PBEsol on r2SCAN geometries run on an extra Li atom in amorphous Ni50Ta50, relaxed from the largest voids, mean over sites (remark: the same calculation in r2SCAN missed its lab check; a learned potential made the glass; single hops understate the barrier to diffusion) finished: barrier of the easiest single hop = 1.18 eV
DFT-r2SCAN run on interstitially incorporated Ti in amorphous W₅₀Si₂₀N₃₀, relaxed from the largest voids, mean over sites (remark: this method missed its lab check; a learned potential made the glass; other atoms move most in some hops; the glass settled further at some sites; single hops understate the barrier to diffusion) finished: barrier of the easiest single hop = 1.82 eV, solution energy at the easiest hop's saddle (against bulk Ti) = 0.40 eV
PBEsol on r2SCAN geometries run on interstitially incorporated Li in amorphous TiSi, relaxed from the largest voids, mean over sites (remark: the same calculation in r2SCAN missed its lab check; a learned potential made the glass; single hops understate the barrier to diffusion) finished: barrier of the easiest single hop = 1.21 eV, solution energy at the easiest hop's saddle (against bulk Li) = 1.72 eV
DFT-r2SCAN run on interstitially incorporated Pt in amorphous Ta₃₉Al₁₄N₄₇, relaxed from the largest voids, mean over sites (remark: this method missed its lab check; a learned potential made the glass; other atoms move most in some hops; single hops understate the barrier to diffusion) finished: barrier of the easiest single hop = 2.35 eV
RPBE on r2SCAN geometries run on interstitially incorporated Pd in amorphous Ni₅₀Zr₅₀, relaxed from the largest voids, mean over sites (remark: the same calculation in r2SCAN missed its lab check; a learned potential made the glass; single hops understate the barrier to diffusion) finished: barrier of the easiest single hop = 0.90 eV
RPBE on r2SCAN geometries run on interstitially incorporated Re in amorphous Ti₃₈B₂₅N₃₇, relaxed from the largest voids, mean over sites (remark: the same calculation in r2SCAN missed its lab check; a learned potential made the glass; other atoms move most in some hops; single hops understate the barrier to diffusion) finished: barrier of the easiest single hop = 1.90 eV, solution energy at the easiest hop's saddle (against bulk Re) = 2.97 eV
DFT-r2SCAN run on interstitially incorporated Bi in amorphous Ti₄₂Si₈N₅₀, relaxed from the largest voids, mean over sites (remark: this method missed its lab check; a learned potential made the glass; other atoms move most in some hops; single hops understate the barrier to diffusion) finished: barrier of the easiest single hop = 3.35 eV, solution energy at the easiest hop's saddle (against bulk Bi) = 4.37 eV
DFT-r2SCAN run on interstitially incorporated Li in amorphous NbN, relaxed from the largest voids, mean over sites (remark: this method missed its lab check; a learned potential made the glass; some hops don't start from their lowest state; single hops understate the barrier to diffusion) finished: barrier of the easiest single hop = 1.39 eV, solution energy at the easiest hop's saddle (against bulk Li) = 0.69 eV
PBEsol on r2SCAN geometries run on an extra Zr atom in amorphous Ta75Si25, relaxed from the largest voids, mean over sites (remark: the same calculation in r2SCAN missed its lab check; a learned potential made the glass; other atoms move most in some hops; single hops understate the barrier to diffusion) finished: barrier of the easiest single hop = 2.44 eV, solution energy at the easiest hop's saddle (against bulk Zr) = 3.94 eV
DFT-r2SCAN run on an extra Pt atom in amorphous TaB2, relaxed from the largest voids, mean over sites (remark: this method missed its lab check; a learned potential made the glass; some hops end in hardly any well; single hops understate the barrier to diffusion) finished: barrier of the easiest single hop = 2.05 eV, solution energy at the easiest hop's saddle (against bulk Pt) = 2.53 eV
PBEsol on r2SCAN geometries run on interstitially incorporated B in amorphous Ta₄₀W₃₅Si₂₅, relaxed from the largest voids, mean over sites (remark: the same calculation in r2SCAN missed its lab check; a learned potential made the glass; the glass settled further at some sites; single hops understate the barrier to diffusion) finished: barrier of the easiest single hop = 0.94 eV, solution energy at the easiest hop's saddle (against bulk B) = 0.32 eV
DFT-r2SCAN run on interstitially incorporated Ge in amorphous TaC, relaxed from the largest voids, mean over sites (remark: this method missed its lab check; a learned potential made the glass; the glass settled further at some sites; some hops don't start from their lowest state; single hops understate the barrier to diffusion) finished: barrier of the easiest single hop = 1.52 eV